1. ordered Hg0.4Mg0.6S0.8Se0.2 in R3m: DFT-PBEsol (remark: doubtful: the gap is so narrow that the bands may be inverted) hole mass (harmonic mean over directions) 0.171 m_e
2. In2Ga4P3As3 in P3m1: HSE03 calculated smallest direct gap 0.794 eV